- Pt₂GaCrO₈ in No. 65: DFT-r2SCAN electrons per atom (filled shells, Pt 5d) 7.4, band centre from the Fermi level (filled shells, Pt 5d) -4.55 eV, electrons per atom (filled shells, Ga 4s) 0.5, band centre from the Fermi level (filled shells, Ga 4s) -6.92 eV, electrons per atom (filled shells, Ga 4p) 0.7, band centre from the Fermi level (filled shells, Ga 4p) -5.15 eV